DFT results

We ran r²SCAN on Ir self-diffusion along the Σ11 (113)[1-10] symmetric tilt grain boundary in fcc Ir (remark: this method missed its lab check) and found that its energy of formation of an Ir vacancy is 1.45 eV and its SIA formation energy of Ir is 6.05 eV.